MACE-MPA-0 (machine-learned potential) run on hexagonal Ag2O in P-3m1, (11-20) surface, 12.8 Å film finished: surface energy γ = 0.80 J m-2
GGA-PBEsol run on Li4CaMgSi2(11-20) in R3m, 11.2-Å-thick slab finished: surface energy γ = 0.79 J m-2
MEAM (force field) run on PdNi(11-20) in P-6m2, 6.8-Å-thick slab finished: surface energy γ = 1.58 J m-2
DFT-LDA run on FeNiB2(010) in Pmn2_1, 5.1-Å-thick slab (remark: doubtful) finished: surface energy γ = 2.96 J m-2
rev-vdW-DF2 run on TaC in F-43m, (110) surface, 5.1 Å film (remark: doubtful: it includes the strain energy of another functional's geometry) finished: surface energy γ = 2.46 J m-2 [observed: TaC (phase not stated): mean surface energy 1.29 J/m² (1373 K)]
GGA-PBEsol run on GaAlNP(11-20) in P3m1, 5.3-Å-thick slab finished: surface energy γ = 0.73 J m-2
PET-OMAD-S+D3(BJ) (machine-learned potential) run on Sc3InN4(010) in C2/m, 4.8-Å-thick slab finished: surface energy γ = 3.28 J m-2
r2SCAN+rVV10 run on MoPb2(0001) in P6_422, 12.6-Å-thick slab (remark: doubtful: it includes the strain energy of another functional's geometry) finished: surface energy γ = 0.87 J m-2